r2SCAN+rVV10 run on LiRbS2Sn [No. 12] finished: effective mass of electrons along the crystallographic b axis = 0.20 m_e, electron effective mass at 7° from the a axis = 0.50 m_e, effective mass of electrons at an angle of 7° to the normal of the ab plane = 0.65 m_e
r²SCAN run on Pt2Sc3Zn [No. 164] finished: reflectance at a wavelength of 450 nm = 25 %, reflectance at a wavelength of 550 nm = 36 %, reflectance at a wavelength of 633 nm = 53 %, reflectance at a wavelength of 650 nm = 56 %
r²SCAN run on Li4O6OsRh [No. 5] finished: mh* along b = 9.5 m_e, effective mass of holes at 8° to the bc-plane normal = 12 m_e, mh at 8° to [001] = 28 m_e
r²SCAN run on AsSbZr2 [No. 160] finished: electron occupation of the 4d subshell per zirconium atom = 3.1, EF-referenced center of mass of the occupied Zr 4d partial DOS = -2.72 eV, electron occupation of the 5s subshell per antimony atom = 1.5, EF-referenced center of mass of the occupied Sb 5s partial DOS = -9.80 eV, electron occupation of the 5p subshell per antimony atom = 3.6, EF-referenced center of mass of the occupied Sb 5p partial DOS = -3.01 eV